Computed values

* the second transition state in the aqueous cleavage of the Si-O bond of Si(NH2)(OH)2-OSiH3 (a cluster model of silicon oxynitride) by acid hydrolysis with H3O⁺, 3 further explicit waters, etchant at 1 mol/L, associative path; at this point: H transfer: B3LYP-D4/C-PCM Si-O distance (bond to the leaving group) 1.647 Å, magnitude of the imaginary frequency 421 cm-1
* amorphous InGaZnO<sub>4</sub> (a-InGaZnO<sub>4</sub>), O atom (bonded to 2 In, 1 Ga and 1 Zn; 3.08 Å from the defect) at interstitial H (charge +1; as a hydroxyl; nearest metals In at 2.4 Å, Zn at 2.5 Å, Zn at 2.6 Å, In at 2.6 Å and Ga at 2.7 Å): DFT-r2SCAN (remark: such values missed their lab check; a learned potential made the glass) quadrupole coupling C_Q of ¹⁷O 3.41 MHz, field-gradient asymmetry η 0.74
* Ru(0001), with a quarter layer of O in hcp hollows (2×2), Cl atom (bonded to 3 Ru of the surface; one of 2 alike) of reacted SiCl4 (split into Cl2Si (on O and Ru) and 2 × Cl (on Ru)), coverage 0.99 per nm²: r2SCAN ΔSCF on r2SCAN+rVV10 geometries (remark: not checked against measurements; other products may be lower) core-level Cl 2p3/2 binding-energy shift (relative to Cl bonded to Si in gaseous SiCl4, after adding the adsorbate-free surface's work function) -3.08 eV, initial-state part of the Cl 2p3/2 shift (relative to Cl bonded to Si in gaseous SiCl4, after adding the adsorbate-free surface's work function) 0.43 eV, final-state (screening) part of the Cl 2p3/2 shift (relative to Cl bonded to Si in gaseous SiCl4, after adding the adsorbate-free surface's work function) -3.51 eV
* hexagonal 4H polymorph of CaZrO<sub>3</sub>, fully relaxed, space group P31c: r2SCAN+rVV10 (remark: not checked against measurements; the 4H hexagonal cell's phonons weren't tested) mean bond length of Ca 2.367 Å, effective coordination number of Ca 5.3, mean bond length of Zr 2.101 Å, effective coordination number of Zr 5.8
* TiSi<sub>2</sub> (titanium disilicide) (Fddd, #70), unsupported (111) film with a thickness of 0.87 nm, made, cell axes a, b, c in order of increasing length, atomic layers: 14, termination: Si on both faces, unrelaxed outermost Si–Si interlayer spacing: 0.28 Å: RPBE on rescaled r2SCAN geometries (remark: this method missed its lab check on elements' work functions; partly reconstructed from the ideal cut) work function 4.87 eV
* SiO<sub>2</sub> (amorphous, Si:OH = 6:1, model formula Si<sub>36</sub>O<sub>75</sub>H<sub>6</sub>), reaction Si-O + NH3 → Si-NH2 + H-O of one molecule with one Si-O bond, site selected as typical, Si–O distance 1.61 Å, first shell of 4 O for the attacked Si and 2 Si for the leaving O, Si–O–Si = 156°: rev-vdW-DF2 on r2SCAN+rVV10 geometries (remark: the same calculation in r2SCAN+rVV10 missed its lab check on reaction energies; the glass is a bond-switching model) reaction energy (from the free gas and the empty glass, negative if favourable) 0.99 eV
* gas-phase ion-pair formation e⁻ + BCl3(PMe3) → BCl2(PMe3)⁺ + Cl⁻ + e⁻: B2GP-PLYP-D3(BJ)//ωB97X-D3(BJ) (remark: not checked against measurements) thermochemical threshold energy at 0 K 6.42 eV
* (101) face of alpha-cristobalite SiO<sub>2</sub> with 2.4 O-bound trimethylsilyl groups and 2.4 OH groups per square nanometre, C atom (in C3H9Si; bonded to 3 H and Si; one of 3 alike) of the adsorbed product of the step O-H* + SiMe3(NMe2) → O-SiMe3* + HNMe2, adsorbate coverage of 0.61 per nm²: PBEsol ΔSCF on r2SCAN+rVV10 geometries (remark: its lab check passed, but had no case like this; one of several forms of this termination; the product may have lower forms) core-level C 1s binding energy (from the vacuum level of the adsorbate-free surface, calibrated to one measured line) 288.82 eV
* bare cobalt(0001), reaction HfCl4 → HfCl3* + Cl* at a full inhibitor layer of bis(dimethylamino)dimethylsilane (bound by SiMe2(NMe2)2 → SiC6H17N2* + ½ H2; 0.7 per nm²), 1.47 nm² surface unit cell, gas-phase pressure of 10 Pa: transition-state theory on rev-vdW-DF2//r2SCAN+rVV10 (remark: not checked against measurements; with estimated vibrations) Arrhenius activation energy of the reaction from the adsorbed state (250 °C) 0.28 eV, log10 of the rate constant of the reaction from the adsorbed state in s⁻¹ (250 °C) 10.4, log10 of the reverse rate constant in s⁻¹ (250 °C) 9.2, log10 of the forward rate per site in s⁻¹, ignoring the reverse reaction (250 °C) 4.1
* amorphous In-Ga-Zn oxide (In:Ga:Zn = 1:1:2), Ga atom (bonded to 4 O; 2.84 Å from the defect) at an O vacancy holding one H (charge -1; as H on metal; the missing O was bonded to 2 In and 2 Zn; nearest metals In at 1.7 Å, Zn at 1.9 Å, Zn at 2.0 Å, Zn at 2.6 Å and Zn at 3.3 Å): LAK on r2SCAN geometries (remark: such values missed their lab check; a learned potential made the glass; it may ionize in a larger cell; metals trap two of the electrons, and in HSE06 such forms are almost never as stable as charge +1; includes a lasting rearrangement of the glass) quadrupole coupling C_Q of ⁷¹Ga -21.1 MHz
* otherwise H-passivated Si(001)-(2×1) surface, band of the bend of SiH bonded to Cl and two Si (mixed with the wag of SiH2 bonded to two Si; the lower in wavenumber of 2 such; one mode per cell) at the reacting site before the step Cl* + H* → HCl(g) (with one atom from each of two neighbouring top atoms that aren't dimerised (SiH-Cl and SiH-H); each site atom also has an outer H), slab model with a cell area of 2.4 nm²: r2SCAN+rVV10 harmonic wavenumber 648 cm-1, harmonic wavenumber with D in place of H 483 cm-1
* elementary step SiH<sub>2</sub>N(CH<sub>3</sub>)<sub>2</sub>* + * → N(CH<sub>3</sub>)<sub>2</sub>* + SiH<sub>2</sub>* on Si-terminated NbSi<sub>2</sub>(10-12): rev-vdW-DF2 (remark: not checked against measurements) reaction energy (each species adsorbed separately) -0.23 eV
* perovskite-structured BaTiO<sub>3</sub>, (110) film coherently strained by +2% in plane, Cm space group: DFT-PBEsol (remark: not checked against measurements) strain energy relative to the stress-free cell 37.8 meV per formula unit, mean in-plane stress (positive if tensile) 4.6 GPa
* F on O's site in amorphous In-Zn oxide (In:Zn = 2:1), at an O site originally bonded to Zn at 1.96 Å, Zn at 2.04 Å, In at 2.13 Å, In at 2.20 Å: HISS (remark: a learned potential made the glass; not checked against measurements; one site in one model) reaction energy of filling the O vacancy (negative if favourable) (from ½F2, charge 0 when empty and +1 when filled, Fermi level at the conduction band minimum) -4.61 eV, reaction energy of filling the O vacancy (negative if favourable) (from ½F2, charge +2 when empty and +1 when filled, Fermi level at the conduction band minimum) -4.65 eV
* polar o-Hf<sub>0.5</sub>Zr<sub>0.5</sub>O<sub>2</sub> with 3.12% of the cations replaced by Mg and 1.56% of the O sites left vacant as compensation, cell and ions relaxed to zero stress, single Zr<sub>16</sub>Hf<sub>15</sub>MgO<sub>63</sub> SQS cell, single-domain state, 1 along the long axis, 3 along P measured from the fluorite phase: DFT-PBEsol (remark: not checked against measurements) elastic constant C44 80 GPa, elastic constant C55 79 GPa, elastic constant C66 116 GPa
* the reaction NH3* + Br* → NH2* + HBr* on Si-terminated tetragonal MoSi2(112): r2SCAN+rVV10//rev-vdW-DF2 (remark: not checked against measurements) reaction energy (each species adsorbed separately) 1.34 eV
* one Ni atom on free-standing monolayer h-BN with a single B vacancy, at 4% biaxial tension, where it lands, in a periodic sheet of 71 atoms: r2SCAN+rVV10 highest filled level relative to the vacuum (on the atom's side) -5.70 eV, lowest empty level relative to the vacuum (on the atom's side) -5.01 eV
* dissociative electron attachment to gas-phase ZrF<sub>2</sub>Cl<sub>2</sub> yielding F⁻ and ZrFCl<sub>2</sub>: PBE0-D3(BJ)//ωB97X-D3(BJ) (remark: not checked against measurements) thermochemical threshold energy at 0 K 3.21 eV
* polar orthorhombic Pca21 phase of ZrO<sub>2</sub> in which yttrium replaces 6.25% of the cations, filling consecutive cation planes normal to c one at a time, and 1.56% of the oxygen atoms are removed for charge balance, fully relaxed (zero stress), Zr<sub>30</sub>Y<sub>2</sub>O<sub>63</sub> supercell, single ferroelectric domain, Voigt axes 1 ∥ long lattice vector and 3 ∥ P counted from fluorite: r2SCAN+rVV10 clamped-ion piezoelectric constant e33 0.58 C/m², internal-strain part of the piezoelectric constant e33 -1.42 C/m², clamped-ion elastic constant C33 429 GPa
* CoSi<sub>2</sub>(111) (bare, Si-Co-Si termination), F atom (in F3S; bonded to S; one of 3 alike) of reacted SF6 (split into F3S (on Co) and 3 × F (on Si)), adsorbate coverage of 0.91 per nm²: RPBE ΔSCF on r2SCAN+rVV10 geometries (remark: its lab check passed, but had no case like this; other products may be lower) core-level F 1s binding energy (from the Fermi level, calibrated to one measured line) 686.26 eV
* In-Ga-Zn oxide (amorphous, 4:2:3 metal atomic ratio), Zn atom (bonded to 4 O; to 5 O without the defect; 2.35 Å from the defect) at an O vacancy holding one H (charge +1; as H on metal; the missing O was bonded to 1 In, 1 Ga and 1 Zn; nearest metals Ga at 1.9 Å, Zn at 2.3 Å, In at 2.6 Å, Zn at 3.0 Å and In at 3.5 Å): HSE06 on r2SCAN geometries (remark: such values missed their lab check; a learned potential made the glass) quadrupole coupling C_Q of ⁶⁷Zn 49.5 MHz
* two-atom system of uncharged Be and I in free space, minimum-energy electronic state among those found: scalar-relativistic r2SCAN highest occupied orbital energy (1.6 Å apart) -4.51 eV, highest occupied orbital energy (1.8 Å apart) -4.79 eV, highest occupied orbital energy (2 Å apart) -5.12 eV
* the gas-phase reaction [BH2Br]2 → 2 BH2Br: a collision-limit estimate on ωB97M(2)//PBE0-D3(BJ) (remark: not checked against measurements) log10 of an upper bound on the high-pressure rate constant in s⁻¹ (200 °C) 8.2, log10 of an upper bound on the high-pressure rate constant in s⁻¹ (300 °C) 10.0, log10 of an upper bound on the high-pressure rate constant in s⁻¹ (400 °C) 11.2
* the gas-phase dissociation CuF(NH2) → CuF + NH2: B2GP-PLYP-D3(BJ)//ωB97X-D3(BJ) (remark: not checked against measurements; the double hybrid and the other functionals disagree) bond dissociation energy at 0 K 1.83 eV